{"compound": "HfO2:Zr in the polar orthorhombic phase at 50% cation substitution, the dopants filling adjacent (010) cation planes in turn", "system": "Hf16Zr16O64 periodic cell, no epitaxial constraint, relaxed lattice", "method": "GGA-PBEsol", "average low-frequency dielectric constant at constant strain": 24.3, "κ along the long axis a (static, fixed strain)": 21.3, "static dielectric tensor component ε22 at constant strain": 26.8, "static dielectric tensor component ε33 at fixed strain, with 3 along the polar axis c": 24.8}
{"compound": "(110) face of bare tungsten", "system": "ordered monolayer of the alcohol C4H10O (R-OH → RO* + ½ H2, R = butyl), molecular coverage 3.54 nm⁻², 1 per periodic cell", "method": "rev-vdW-DF2", "remark": "not checked against measurements", "ΔE_rxn per molecule (vs uncoated surface + gas, negative if favourable) [eV]": -1.89, "areal reaction energy ΔE/A (uncoated surface and gas as reference, ΔE < 0 favorable) [eV/nm²]": -6.7, "WF of the uncoated surface [eV]": 5.09}
{"compound": "hydroxylated α-Al2O3(0001), with 15.3 bridging OH per nm²", "system": "Si atom (bonded to 4 F, and to O of the surface) of intact adsorbed SiF4, coverage 0.73 per nm²", "method": "r²SCAN ΔSCF on r²SCAN+rVV10 geometries", "remark": "not checked against measurements; a bond of the surface opens", "Si 2p3/2 chemical shift referenced to the silicon atom bonded to 4 F in the free SiF4 molecule [eV]": -3.50, "initial-state component of the Si 2p3/2 binding energy shift with respect to Si coordinated by 4 F atoms in gaseous SiF4 [eV]": -1.84, "screening term in ΔEB(Si 2p3/2) relative to Si bound to 4 F in SiF4(g) [eV]": -1.66}
{"compound": "Cl-Si(111) surface", "system": "reaction P(SiH3)3(g) + Cl* → P(SiH3)2* + SiH3Cl(g) (exchange with a surface group; the two bonds swap partners) at a surface Si atom, in-plane supercell area of 1.15 nm²", "method": "HSE06-D3(BJ)//r²SCAN+rVV10", "remark": "its k-points omit Γ, so the gap may be too wide", "slab ε_LUMO referenced to the vacuum level (after the step, any evolved gas removed) [eV]": -4.47}
{"compound": "parallel bilayer InSe with AbbA BccB stacking", "system": "sites labeled bottom to top, uppercase for anions and lowercase for cations", "method": "HSE06 on r²SCAN+rVV10 geometries", "remark": "not checked against measurements", "ΔV (electrostatic potential averaged over atomic sites, top layer − bottom layer) [mV]": 0.1}
{"compound": "rhodium antimonide Rh2Sb", "space_group": "Pnma, no. 62", "system": "DFT-r2SCAN optimised structure, b0 < a0 < c0", "method": "HSE", "⟨vF⟩ [×10⁵ m/s]": 3.16}
{"compound": "tantalum", "space_group": "Im-3m, no. 229", "system": "sheared along [-1-11] on (112), cell otherwise free to relax", "method": "GGA-PBEsol", "remark": "past the first instability in r2SCAN", "shear stress based on instantaneous area at a shear strain γ of 17.5% [GPa]": 6.87, "shear stress based on instantaneous area at a shear strain γ of 19.7% [GPa]": 6.97, "shear stress based on instantaneous area at a shear strain γ of 21% [GPa]": 6.94, "shear stress based on instantaneous area at a shear strain γ of 22.8% [GPa]": 6.74, "shear stress based on instantaneous area at a shear strain γ of 24.5% [GPa]": 6.21}
{"compound": "single gas-phase pair of neutral Ba and Os atoms", "system": "lowest state found, impact parameter b = 0, vs. Ecm", "method": "scalar-relativistic MP2", "remark": "not checked against measurements; lacks spin-orbit coupling, which matters here", "distance of closest approach at 30 eV [angstrom]": 1.494, "distance of closest approach at 100 eV [angstrom]": 1.253}
{"compound": "gas-phase ligand exchange MoH2Cp2 + Al(CH3)3 → MoH(CH3)Cp2 + AlH(CH3)2", "method": "ωB97M-V//ωB97X-D3(BJ)", "remark": "not checked against measurements", "enthalpic barrier at 298 K from infinitely separated reactants along the singlet reaction path [kJ mol⁻¹]": 140.8}
{"compound": "interstitial B at the metastable form of the coincidence interface of Al-terminated θ-CuAl2(001) with N-terminated WC-type TaN(0001)", "system": "Γ = 1/1.08 atoms/nm², 3:15 interface supercell, twisted by 15°, TaN lattice strained 0.1% and -3.7%", "method": "r²SCAN", "remark": "not checked against measurements; an idealized interface, with no sites tried inside the TaN; the clean interface may be only metastable; a lower structure may exist; the fracture surfaces are metastable; the conductor would break within itself first", "fracture-surface segregation energy of an interstitial solute relative to bulk CuAl2, solute on the TaN side (negative if bound) [eV]": -2.96}
{"compound": "Ga substituting for one Si atom at a depth of 3.2 Å in Si-terminated Mo3Si(110)", "method": "RPBE on rescaled rev-vdW-DF2 geometries", "remark": "the same calculation in rev-vdW-DF2 missed its lab check on pure metals", "reaction energy of Ga-for-Si substitution by GaH3 gas, with 3/2 H2(g) and solid Si as by-products [eV]": -0.56}
{"compound": "Ta segregated to the Σ3(110) twist grain boundary of bcc Mo", "system": "optimal segregation site, A = 0.84 nm² per solute atom", "method": "r²SCAN", "distance from the Ta solute to the nearest Mo atom [angstrom]": 2.76, "QTAIM charge of the Ta solute [e]": 0.61, "volume of the Voronoi polyhedron around the Ta solute [Å^3]": 16.5}
{"compound": "gaseous [NbCl5]2", "system": "name: niobium pentachloride dimer", "method": "binary-encounter-Bethe (BEB) theory on Hartree-Fock orbitals with an ωB97M-V threshold", "remark": "not checked against measurements; Hartree-Fock's electronic state may differ from DFT's", "total ionisation cross section σ_ion for 12 eV electrons [Å²]": 0.350, "total ionisation cross section σ_ion for 15 eV electrons [Å²]": 3.09, "total ionisation cross section σ_ion for 20 eV electrons [Å²]": 11.9, "total ionisation cross section σ_ion for 30 eV electrons [Å²]": 24.0, "total ionisation cross section σ_ion for 50 eV electrons [Å²]": 33.9, "total ionisation cross section σ_ion for 70 eV electrons [Å²]": 36.0}
{"compound": "gaseous Al(iPr)Cl", "system": "name: chloro(isopropyl)aluminium", "method": "binary-encounter-Bethe (BEB) theory on Hartree-Fock orbitals with an ωB97M-V threshold", "remark": "not checked against measurements", "rate coefficient for ionization by electron impact (Maxwell–Boltzmann distribution, k_BT_e = 2 eV) [m³/s]": 6.7e-16, "rate coefficient for ionization by electron impact (Maxwell–Boltzmann distribution, k_BT_e = 3 eV) [m³/s]": 4.1e-15, "rate coefficient for ionization by electron impact (Maxwell–Boltzmann distribution, k_BT_e = 5 eV) [m³/s]": 2.3e-14, "rate coefficient for ionization by electron impact (Maxwell–Boltzmann distribution, k_BT_e = 10 eV) [m³/s]": 1.1e-13}
{"compound": "a Ga vacancy with added H near the interface of amorphous HfO2 on amorphous InGa3Zn2O8", "system": "3.0 Å into the amorphous InGa3Zn2O8 from interface 1", "method": "r²SCAN", "remark": "one site in one model; the defect moves or rebonds away from this site; includes a wider rearrangement of the stack; the passivant doesn't stay bonded at the defect; not checked against measurements", "Eb(H) at constant q = +2 (vs. free H atom, Eb > 0 means bound) [eV]": 4.41}
{"compound": "atomic H adsorbed on Co/Si-terminated CoSi(100) precovered with 16.2 Si per nm²", "system": "1.17 nm² cell", "method": "r²SCAN+rVV10//rev-vdW-DF2", "remark": "the same calculation in rev-vdW-DF2 missed its lab check on clean surfaces; the surface itself rearranges; the layer rearranges into a lower form than its reference; the layer is metastable; the slab's lower magnetic state isn't used", "formation energy referenced to gas-phase H2 [eV]": -1.12, "ΔE_ads relative to the clean surface (positive = weaker adsorption) [eV]": -0.84}
{"compound": "F-terminated TiN(111) (a full F monolayer on the sites of the next N layer)", "system": "tricarbonyl(trimethylenemethane)ruthenium adsorbed, cell footprint 0.93 nm², gas pressure set to 10 Pa", "method": "transition-state theory on rev-vdW-DF2//r²SCAN+rVV10", "remark": "not checked against measurements", "log10 of the equilibrium fractional coverage by the intact molecule at 250 °C, ignoring reactions": -10.9}
{"compound": "single gas-phase pair of neutral Ag and Bi atoms", "system": "lowest-energy state found, ratio of the interatomic potential to the unscreened nuclear repulsion", "method": "scalar-relativistic r²SCAN", "remark": "not checked against measurements", "screening function Φ(R = 0.4 Å)": 0.0611, "screening function Φ(R = 0.45 Å)": 0.0482, "screening function Φ(R = 0.5 Å)": 0.0388, "screening function Φ(R = 0.6 Å)": 0.0262, "screening function Φ(R = 0.7 Å)": 0.0178, "screening function Φ(R = 0.8 Å)": 0.0121}
{"compound": "aqueous half-reaction [Te(OH)6] + 2 H⁺ + 2 e⁻ ⇌ [TeO(OH)2(H2O)] + 2 H2O", "method": "ωB97M-V/SMD//B3LYP-D4 with no outer waters", "remark": "this method missed its lab check; the method's mean absolute error on like measurements is 0.49 V", "standard electrode potential relative to the standard hydrogen electrode (SHE) [V]": 1.01}
{"compound": "low-cristobalite SiO2 (101) facet terminated by single silanols at 4.9/nm²", "system": "Ga atom (bonded to 3 Cl, and to O of the surface) of intact adsorbed GaCl3, adsorbed at a surface density of 0.61 × 10¹⁴ per cm²", "method": "HSE06 ΔSCF on r²SCAN+rVV10 geometries", "remark": "its lab check passed, but had no case like this; its calibration, in a metal, may not carry over", "EB(Ga 2p3/2) (adsorbate-free surface E_vac = 0, calibrated to one experimental line) [eV]": 1124.68}
{"compound": "bare bixbyite Y2O3(111) surface", "system": "top Y atom (originally bonded to 5 O) carrying 3 Cl and 1 PMe3 (the surface has 3 H on its O atoms), surface area of 1.94 nm² per cell", "method": "r²SCAN+rVV10", "remark": "a state may be metastable", "Bader atomic charge of Y [e]": 2.16, "total Bader charge of the ligands [e]": -2.39, "outward relaxation of the Y atom [angstrom]": 0.83, "minimum Y-surface bond length [angstrom]": 2.15, "number of remaining Y–surface bonds": 3}
{"compound": "thermal ALD of Ir on Ir(211) from Ir(MeCp)(chd), then N2H4", "system": "doses: 10 Pa for 2 s then 100 Pa for 10 s, with 5 s purges, chd: 1,3-cyclohexadiene", "method": "a mean-field microkinetic model on rev-vdW-DF2 (worse than guessing on published processes)", "remark": "this model missed its lab check; every site acts as a step edge in the model; the precursor already loosens a ligand as it lands; the model has no sink for the precursor's carbon, so any that stays limits growth; rests on which adsorbates are assumed to crowd each other; the precursor may go on decomposing, so the real window may end far lower; the film may be impure; by-products leave only because the model's crowding weakens their binding; near this end, may be a numerical spike; near this end, growth that counts as self-limited may still rise with the dose", "lower limit of the ALD temperature window (scanned from 50 to 400 °C) [°C]": 350}
{"compound": "gas-phase reaction AlH2(iPr-amd) → AlH2(CH3) + CH3CH(CH3)NC(CH3)NCHCH3", "system": "iPr-amd: N,N'-diisopropylacetamidinate", "method": "transition-state theory on r²SCAN-D4//PBE0-D3(BJ) with Lindemann falloff", "remark": "the same calculation in ωB97M-V missed its lab check on main-group rates; the saddle lies below the separated products; a bond opens before this saddle, over an unknown barrier", "log10(k_max / s⁻¹) at 300 °C in 100 Pa N2, with k_max an upper bound on the rate constant": -6.3}
{"compound": "the sublimation Zn2(C7H16NO)2(Et)2(s) → Zn2(C7H16NO)2(Et)2(g) (C7H16NO has SMILES CN(C)CCC(C)(C)[O-])", "system": "molecular crystal, space group P21/c, 2 formula units per primitive cell", "method": "r²SCAN+rVV10//rev-vdW-DF2", "remark": "the same calculation in rev-vdW-DF2 missed its lab check on differences between like compounds", "electronic sublimation energy (no vibrational corrections) [kJ mol⁻¹]": 133.3, "enthalpy of sublimation at 298 K [kJ mol⁻¹]": 129.6}
{"compound": "indium phosphide", "space_group": "F-43m, no. 216", "system": "Be_In at the P core of the 30° Shockley partial dislocation, Burgers vector 1/6⟨112⟩, line along ⟨110⟩, glide plane (111), core structure: glide set, with its core atoms paired along the line, one defect per 16.7 Å of line", "method": "r²SCAN", "remark": "this method missed its lab check in Si; includes the potential of a charged line, which depends on the cell", "Eb to the dislocation (q = -1, Eb > 0 attractive) [eV]": 0.28}
{"compound": "gaseous GaC8F3H15NO, the monomer of Ga2(C6H9F3NO)2(Me)4 (C6H9F3NO has SMILES CC(C)(C)N=C([O-])C(F)(F)F)", "system": "from the crystal with space group P21/c, 2 formula units per primitive cell, hypothetical packing copied from the Al analogue, an ordered model of a disordered crystal", "method": "rev-vdW-DF2", "dipole moment [D]": 3.51}
{"compound": "B-tantala", "system": "carbon interstitial (C_i), chemical potentials referenced to the elemental phases", "method": "rev-vdW-DF2 with HSE06 band edges", "remark": "a lower state may be missing; not checked against measurements", "ΔHf (EF = E_VBM + Eg/2) [eV]": 0.53, "q minimizing the formation energy E_f(q) at EF = Eg/2 above the VBM [e]": 4}
{"compound": "initially bare HfO2(-111) (monoclinic phase), 0.8 O/nm² exchanged, 2 Cl in for every O out", "system": "reaction O(surface) + 2 HCl(g) → 2 Cl(surface) + H2O(g), surface area of 1.31 nm² per cell", "method": "RPBE//r²SCAN+rVV10", "remark": "not checked against measurements", "integral reaction energy at this coverage, averaged from zero coverage [eV]": -1.34}
{"compound": "gaseous Co(CO)(CNMe)", "system": "name: carbonyl(methyl isocyanide)cobalt", "method": "ωB97M-V//ωB97X-D3(BJ)", "remark": "not checked against measurements; a ground state's spin is unsure; spin-contaminated", "AEA [eV]": 0.49}
{"compound": "pristine surface of amorphous InGaZnO4", "system": "C atom (in C5H5; bonded to H and 2 C; one of 4 alike) of reacted MgCp2 (split into C5H5Mg (on O and Zn) and C5H5 (on In)), adsorbed at a surface density of 0.86 × 10¹⁴ per cm²", "method": "r²SCAN+rVV10", "remark": "one small patch, and a learned potential made the glass; other products may be lower", "C-H bond distance [angstrom]": 1.08, "d_min(C–C) [angstrom]": 1.37, "longest C-C bond distance [angstrom]": 1.44, "z coordinate relative to the highest non-hydrogen atom of the slab without adsorbate [angstrom]": 0.9}
{"compound": "NH3 on a 2×2 GaAs(100) surface terminated in As dimers, one H per dimer", "system": "undissociated, 0.78 molecules/nm²", "method": "r²SCAN+rVV10", "net Bader charge of the adsorbate [e]": -0.01, "VL shift upon adsorption [eV]": -0.26}
{"compound": "an N vacancy near the interface of Si3N4 on the polar faces of Al0.25Ga0.75N", "system": "3.3 Å into the Al0.25Ga0.75N from interface 2, the N face, (000-1), of Al0.25Ga0.75N against Si3N4, at a site bonded to 1 Al + 3 Ga", "method": "TASK", "remark": "one site in one model; not converged with the cell's size; the same calculation in HSE06 missed its lab check", "thermodynamic charge transition level ε(+3/+1) referenced to the Al0.25Ga0.75N valence band maximum [eV]": 0.30}